Calculated properties

CsNiRu$_2$As$_3$ (space group #71) was studied in r2SCAN+rVV10, where its enthalpy of formation equals -0.44 eV/atom.
Within HSE06 with charge correction, with the valence edge from PBE+U shifted to HSE06, Ca in 20 nm of Ga17In19N36 is found to have a defect level (VBM = 0) of 0.5189 eV.
GaSb doped to 10^20.37 cm⁻³ with zinc, grown at 700 °C in 10^−1 bar of hydrogen with the anion chemical potential a fraction 1 of the way from the anion-poor to the anion-rich limit, and subsequently annealed at 400 °C was studied in VASP (PBEsol with hybrid band edges), where its log10 of the hole concentration in cm⁻³ equals 20.36, its acceptor ionization energy equals 0.0107 eV, its log10 of the solubility limit in cm⁻³ equals 20.52 and its chemical potential excess over saturation equals -0.0961 eV.
SrOsSi (space group #129) was studied in DFT (PBE), where its magnetization M equals 0.00 Bohr magnetons per atom.
Hg$_4$SF$_6$ (space group #227) was studied in DFT (r2SCAN), where its V/N equals 16.9 Å³ per atom.
Cu2WSe4 (space group I-42m) was studied in hybrid DFT (HSE06), where its calculated band gap E$_g$ equals 1.91 eV.
Within r2SCAN+D4, ThZr$_2$Ir$_3$Sb$_3$ (space group #44) is found to have a V/N of 22.4 Å³ per atom.
ThPa4 (space group P4/nmm) was studied in DFT (r2SCAN), where its enthalpy of formation equals 0.06 eV/atom.
Within DFT (r2SCAN), the (110) surface of Ba2Pd2In (space group C2/c) is found to have a surface energy σ of 0.57 J/m2.
The (111) surface of LiPt$_2$Al (space group #225) was studied in r2SCAN+rVV10, where its electron work function equals 3.51 eV.
The (111) surface of Pd$_2$In$_3$Sn (space group #224) was studied in RPBE (remark: on (111), nearest to In and Pd), where its E$_{ads}$(dissociated CH$_4$, adjacent fragments, RPBE) equals 1.25 eV.
Within DFT (r2SCAN), Ga$_2$Hf$_5$N$_6$ (space group #166) is found to have a ρ$_{calc}$ of 10.82 g/cc, an atomization energy per atom of 6.60 eV/atom and an electronic DOS g(E$_F$) of 0.193 per eV per atom.
B2 RuGa was studied in DFT (PBE), where its magnetization M equals 0.00 Bohr magnetons per atom.
GdCu$_2$Sn$_2$ (space group #129) was studied in DFT (r2SCAN), where its enthalpy of formation equals -0.37 eV/atom.
Within HSE (32% exact exchange), strained Al$_{36}$Ga$_{12}$N$_{48}$:Ge with ε = −2% is found to have a ΔE$_{mix}$ (unstrained binary reference) of 50 meV per cation.
Within VASP (PBEsol), SnO doped to 10^20.1 cm⁻³ with potassium, grown at 400 °C in 10^−2.5 bar of hydrogen with the anion chemical potential a fraction 1 of the way from the anion-poor to the anion-rich limit, and subsequently annealed at 275 °C (remark: hydrogen from H2 or its compound with the anion, whichever gives it the lower chemical potential) is found to have a log10 of the hole concentration in cm⁻³ of 20.12, a log10(compensating charge concentration [cm^-3]) of 14.95 and a chemical potential excess over saturation of 0.457 eV.
Within r2SCAN+rVV10, Cs$_2$NaBiCl$_6$ (caesium sodium bismuth chloride) (space group #225) is found to have an enthalpy of formation of -1.94 eV/atom.
K$_8$(O$_2$)(PO$_4$)$_2$ (space group #12) was studied in DFT (r2SCAN), where its enthalpy of formation equals -2.08 eV/atom.
Measurements on SiO2 (amorphous) find a mean surface energy of 0.27 J/m² (surface enthalpy). The (001) surface of SiO$_2$ (silicon(IV) oxide) (space group #12) was studied in r2SCAN+rVV10 (remark: may be polar), where its surface energy σ equals 1.71 J/m2.
Within PET-MAD, by classical dynamics, CsNa$_2$PO$_4$ (space group #63) (element: Na, temperature: 600, vacancies: 2) (remark: an upper limit) is found to have a log10 of the Na tracer diffusion coefficient (or its upper bound) at 600 K with 2% Na vacancies, from MD with a universal interatomic potential of -7.21 cm²/s and a base-10 logarithm of the sodium ion conductivity (or its upper limit) at 600 K with 2% vacancies on the sodium sublattice from molecular dynamics using a universal machine-learning potential of -2.54 S/cm.
Within DFT (r2SCAN), BaAl$_2$ (space group #129) is found to have a V/N of 29.3 Å³ per atom.
The (131) surface of ErNiSi3 (space group Cmmm) was studied in learned potential, on a structure that it relaxed and DFT didn't, where its adsorption energy of atomic hydrogen with the structure optimized and evaluated by a machine-learning potential equals -0.30 eV, its CH$_3$ adsorption energy from relaxation with a machine-learned potential equals 0.22 eV and its difference in adsorption energies (H minus CH$_3$) from geometry optimisation with a machine-learned force field equals -0.52 eV.
Within r2SCAN+rVV10, Ag2ZrI6 (space group R-3) is found to have a magnetization M of 0.00 Bohr magnetons per atom.
Within DFT (r2SCAN), the (10-10) surface of V6O2N (space group P-31m) is found to have an electron work function of 3.78 eV.